Calculated properties

| formula | symmetry | theory | result |
|---|---|---|---|
| La2YAg6 | P6/mmm | DFT (r2SCAN) | mean Bader charge (La) 1.43 e; mean Bader charge (Y) 1.69 e; mean Bader charge (Ag) -0.76 e |
| NbS2Br2 | P-1 | r2SCAN+rVV10 | mean Bader charge (Nb) 1.75 e; mean Bader charge (S) -0.34 e; mean Bader charge (Br) -0.54 e |
| Ni6Pt | C2/m | DFT (r2SCAN) | mean Bader charge (Ni) 0.09 e; mean Bader charge (Pt) -0.56 e |
| LuCuAl | P-62m | DFT (r2SCAN) | mean Bader charge (Lu) 1.52 e; mean Bader charge (Cu) -1.97 e; mean Bader charge (Al) 0.46 e |
| C5H6AuCl2N11 | P-1 | r2SCAN+rVV10 | mean Bader charge (Au) 0.93 e; mean Bader charge (C) 0.56 e; mean Bader charge (N) -0.37 e; mean Bader charge (H) 0.09 e; mean Bader charge (Cl) -0.13 e |
| Ni3RuSi4 | Pm | DFT (r2SCAN) | mean Bader charge (Ni) -0.42 e; mean Bader charge (Ru) -0.86 e; mean Bader charge (Si) 0.53 e |
| Li2Ni2PdO6 | C2/m | r2SCAN+U | mean Bader charge (Li) 0.91 e; mean Bader charge (Ni) 1.44 e; mean Bader charge (Pd) 1.48 e; mean Bader charge (O) -1.03 e |
| Ta2PdS5 | Cmcm | r2SCAN+rVV10 | mean Bader charge (Pd) -0.05 e; mean Bader charge (Ta) 2.09 e; mean Bader charge (S) -0.83 e |
| SbS24I3 | R3m | r2SCAN+rVV10 | mean Bader charge (Sb) 0.99 e; mean Bader charge (S) 0.00 e; mean Bader charge (I) -0.31 e |
| Li3CuZr2S6 | C2/m | DFT (r2SCAN) | mean Bader charge (Li) 0.91 e; mean Bader charge (Cu) 0.64 e; mean Bader charge (Zr) 2.20 e; mean Bader charge (S) -1.29 e |
| LaCu2Au | Cmcm | DFT (r2SCAN) | mean Bader charge (La) 1.55 e; mean Bader charge (Cu) -0.27 e; mean Bader charge (Au) -1.01 e |
| Gd2Rh2Cd | Immm | DFT (r2SCAN) | mean Bader charge (Gd) 1.45 e; mean Bader charge (Rh) -1.34 e; mean Bader charge (Cd) -0.23 e |